amorphous SiO2 with F (rearranged, 2.1 O replaced per nm², 2 F added per O removed), cell area 1.45 nm² | r²SCAN+rVV10 (remark: from a provisional projection; one patch of a glass that a learned potential made) | average Si-O back-bond ICOHP before surface modification (bonds that stay intact, surface Si that receives 1 added F): -9.01 eV | post-modification mean ICOHP of surviving back bonds to O at surface Si bonded to 1 added F: -9.15 eV
bare NiSi (010) substrate (Pnma axes, b < a, c), F atom (bonded to W; F-W 1.83 Å; one of 2 alike) of intact adsorbed WF6, adsorbate coverage of 0.89 per nm² | r²SCAN+rVV10 (remark: the thin slab distorts; the surface is metastable, as it has a lower form; partly dissociated, with a bond stretched by over 18%; at best metastable, as a reacted form is lower) | vertical distance above the highest heavy atom of the adsorbate-free surface: 2.9 Å
the gas-phase ligand exchange Ru(C2H5)Cp(CO)2 + SiCl4 → RuCpCl(CO)2 + SiCl3CH2CH3 | PW6B95-D3(BJ)//ωB97X-D3(BJ) (remark: not checked against measurements) | H(products) − H(reactants) at 298 K: -27.3 kJ mol⁻¹
gas-phase reaction ScF → Sc + F | a collision-limit estimate on r²SCAN-D4//PBE0-D3(BJ) (remark: not checked against measurements; a ground state's spin is unsure) | log10 of the upper-bound first-order rate constant (s⁻¹) in the high-pressure limit at 200 °C: -54.0 | log10 of the upper-bound first-order rate constant (s⁻¹) in the high-pressure limit at 300 °C: -41.8 | log10 of the upper-bound first-order rate constant (s⁻¹) in the high-pressure limit at 400 °C: -33.2
ZrO2 (P42/nmc), Bi incorporated on the Zr sublattice (Bi_Zr) | r²SCAN | nearest-neighbour Bi–O distance, charge state +1: 2.08 Å | displacement of Bi from the lattice site in charge state +1: 0.00 Å
Nb3Be2 (P4/mbm), (110) top surface, current in that plane and perpendicular to [001], single crystal with fully diffuse surfaces | r²SCAN + a Boltzmann size-effect model (remark: not checked against measurements; its bulk resistivity comes from a calculation that missed its lab check) | ρ(295 K) of a square wire, w = h = 5 nm: 65.5 uOhm cm | ρ(295 K) of a square wire, w = h = 10 nm: 56.4 uOhm cm | ρ(295 K) of a square wire, w = h = 20 nm: 52.1 uOhm cm
Si(100) 2×1 with both atoms of every dimer bearing one H, etch step (*Si)2(*SiH)SiH + F(g) → (*Si)2(*SiH)Si• + HF(g) (F• taking H), cell area 1.18 nm² | HSE06-D3(BJ)//r²SCAN+rVV10 with a CCSD(T) cluster correction (remark: this method missed its lab check on barriers; no saddle was found; semilocal DFT tends to lower or remove radicals' barriers) | largest cumulative energy rise from any state to a later one on the reaction and desorption pathway: 0.09 eV
nonpolar layered hexagonal AlN in which the layers are held flat, beryllium substitutes for 6.25% of the cations and 2.08% of the nitrogen sites are left empty to compensate, fully relaxed, single Al45Be3N47 SQS | GGA-PBEsol (remark: not checked against measurements) | lattice parameter a: 3.288 Å | cell length c: 4.144 Å
CH2-bridged OSG (SiCOH) with CH2 at 25% of the bridging sites (modeled as Si32C16O48H32), one Ar atom, static geometry at the minimum-energy site of one simulation cell, centre 3.32 Å from the closest atom of the guest-free glass, closest contact Ar···H = 3.33 Å | r²SCAN+rVV10 (remark: the glass is a bond-switching model) | Ar Bader charge: 0.00 e | largest shift in position of a host atom: 0.03 Å | distortion energy of the glass matrix: 0.00 eV
Sc-doped, O-deficient Pca2_1 HfO2 with Sc on 6.25% of cation sites and O vacancies on 1.56% (charge-compensating) plus 3.12% (uncompensated) of the O sites, fully relaxed, single Hf30Sc2O61 SQS | HSE (remark: not checked against measurements) | lattice parameter a: 5.236 Å | b-axis length: 5.029 Å | cell length c: 5.059 Å
InGaZnO4 (P2/m), W incorporated on the In sublattice paired with the Ga vacancy (W_In–V_Ga), Ga and Zn ordered in rows, charge +2, spin 1, on the In site with 6 O at a mean 2.19 Å, about C1 symmetry, nucleus: Ga with 5 O at 1.82 to 2.16 Å, 2.16 Å from the atom with the most spin | HSE | e²qQ/h for ⁶⁹Ga: -16.7 MHz | asymmetry of the EFG tensor: 0.56 | atomic spin population (Voronoi partitioning): -0.005 electrons | PAW-sphere s spin population of the atom: -0.003 electrons | p-orbital spin population in the atom's PAW sphere: -0.005 electrons | d contribution to the site's PAW-sphere spin magnetisation: 0.001 electrons
AlMe3 adsorbed on AlN(10-10), with one F on each top Al and one H on each top N, non-dissociative adsorption, θ = 1.08 nm⁻² | ωB97M-V//r²SCAN+rVV10 (remark: not checked against measurements; counts from the monomer, though the vapour can be largely dimers) | adsorption energy, negative when adsorption is favourable: -0.96 eV
BHF(ads) → BH(ads) + F(ads) on the Ir(111) surface | harmonic transition-state theory on RPBE//rev-vdW-DF2 (remark: only an estimate, as no saddle converged) | base-10 logarithm of the forward reaction rate constant in s⁻¹ at 200 °C: 1.5 | base-10 logarithm of the forward reaction rate constant in s⁻¹ at 300 °C: 3.3 | base-10 logarithm of the forward reaction rate constant in s⁻¹ at 400 °C: 4.6 | log10 of the site-normalized backward rate constant in s⁻¹ at unit coverages, 300 °C: 8.7
h-BN (P63/mmc), La incorporated on the B sublattice (La_B), each chemical potential set to the energy per atom of the pure element | HSE (remark: a hybrid suits this metal reservoir poorly; not checked against measurements) | formation energy ΔEf with the Fermi level at the center of the bandgap: 4.46 eV | most stable charge state with the Fermi level at midgap: 0.00 e | charge-state +1 formation energy (EF at the VB maximum): 3.69 eV | charge-state 0 formation energy (EF at the VB maximum): 4.46 eV | charge-state -1 formation energy (EF at the VB maximum): 9.49 eV
AA-stacked bilayer WSe2 (parallel, AbA AbA), sites labeled bottom to top, uppercase for anions and lowercase for cations | HSE06-D3(BJ) on r²SCAN+rVV10 geometries (remark: not checked against measurements; sensitive to the layer spacing, which this method didn't relax) | relative energy with respect to AbA BcB stacking: 140.48 meV per unit cell
reaction Ru(acac)* + H* → Ru* + Hacac* on Ru(0001), Hacac: acetylacetone (enol), acac: acetylacetonate | harmonic transition-state theory on r²SCAN+rVV10//rev-vdW-DF2 (remark: the same calculation in rev-vdW-DF2 missed its lab check on barriers) | log10 of the forward rate constant in s⁻¹ at 200 °C, per site at unit coverages: -4.8 | log10 of the forward rate constant in s⁻¹ at 300 °C, per site at unit coverages: -1.7 | log10 of the forward rate constant in s⁻¹ at 400 °C, per site at unit coverages: 0.6 | log10 of the site-normalized backward rate constant in s⁻¹ at unit coverages, 300 °C: 4.1
monoclinic HfO2, S incorporated on the O sublattice (S_O), neutral defect at a three-coordinate O site, S displaced from the site on relaxation, 1×10²⁰ defects per cm³ | HSE06 (partly with r²SCAN force constants) + T-matrix and Boltzmann transport (remark: the same calculation in r2SCAN missed its lab check; the host's anharmonic force constants fit less well than usual) | average defect scattering rate of 1.5 THz phonons from mass contrast alone: 0.010 ns⁻¹ | average defect scattering rate of 2 THz phonons from mass contrast alone: 0.032 ns⁻¹ | average defect scattering rate of 3 THz phonons from mass contrast alone: 0.23 ns⁻¹ | average defect scattering rate of 4 THz phonons from mass contrast alone: 2.3 ns⁻¹ | average defect scattering rate of 6 THz phonons from mass contrast alone: 16 ns⁻¹ | average defect scattering rate of 8 THz phonons from mass contrast alone: 26 ns⁻¹
H_i in a-In-Ga-O (In:Ga = 3:1), charge +1, hydroxyl O bonded to In at 2.22, 2.26 and 2.60 Å, next O at 2.03 Å from H | r²SCAN (remark: a learned potential made the glass; this method's wavenumbers just missed their lab check) | harmonic O-H stretching frequency: 3584 cm^-1 | r(O–H): 0.975 Å | Bader charge on H: 0.60 e
R3m InGaZnO4 with 6.25% of the O atoms replaced by H (3.1×10²¹ cm⁻³), crystal with Ga and Zn in separate layers, periodic array of neutral dopants, site beside 1 Ga and 3 Zn, at the undoped r2SCAN lattice, no spin-orbit coupling | LAK on r²SCAN geometries (remark: the same calculation in HSE06 missed its lab check) | rigid-band optical mass m*_opt along c of the undoped crystal at matched electron density: 0.960 m₀ | optical effective mass perpendicular to the c axis (undoped host, rigid bands, same electron concentration): 0.555 m₀
Cu2O(100) with 5.6 bridging OH per nm² (a model of copper's native oxide), H2 adsorbed on a full inhibitor layer of ethanol (bound by EtOH + OH* → C2H5O* + H2O; 5.6 per nm²), 1.43 nm² cell | optB88-vdW//r²SCAN+rVV10 (remark: r2SCAN+rVV10 missed its lab check on layers' densities and losses) | molecular adsorption energy (negative if bound): -0.06 eV
clean TiN (100) facet, reaction [C5H7O2]* + Ru(dmbd)(CO)3 → [C5H7O2]Ru(dmbd)(CO)2* + CO (Ru(dmbd)(CO)3 = tricarbonyl(2,3-dimethylbutadiene)ruthenium) at a full inhibitor layer of acetylacetone (enol) (bound by Hacac → C5H7O2* + ½ H2; 3.4 per nm²), less one molecule per cell,, at a gas pressure of 10 Pa, in a 1.78 nm² simulation cell | transition-state theory on r²SCAN+rVV10 (remark: not checked against measurements; from a constrained structure, not a true saddle; its electronic state is in doubt; with estimated vibrations) | log10 of the first-order pre-exponential factor for reaction of the adsorbed species in s⁻¹ at 250 °C: 11.1 | log k (base 10, k in s⁻¹) for the surface reaction from the adsorbed state at 250 °C: -13.8
reaction W((CH3)3CN)(N(CH3)2)2* → W(N(CH3)2)2* + (CH3)3CN* on W(110) | rev-vdW-DF2 (remark: this method missed its lab check) | activation energy from the adsorbed reactant: 1.00 eV
exchange reaction Sn(CH3)4(g) + AlH3(g) → SnH(CH3)3(g) + AlH2(CH3)(g) | ωB97M-V//ωB97X-D3(BJ) (remark: not checked against measurements) | activation enthalpy at 298 K relative to the separated reactants on the singlet surface: 22.4 kJ mol⁻¹
HfSiO4 glass, reaction Hf-O + H2 → Hf-H + H-O of one molecule with one Hf-O bond, at one 2.07 Å bond picked as typical, with the attacked Hf bonded to 6 O, and the leaving O to 1 Si and 2 Hf at angles of 100° and 141° to the bond, at the transition state | r²SCAN+rVV10 (remark: a learned potential made the glass; the attacked bond doesn't fully break) | attacked-Hf Bader charge: 2.57 e | net Bader charge on the departing O: -1.40 e | Bader charge on the attacking H atom of the molecule: -0.50 e | partial charge (Bader) on the transferred H: 0.66 e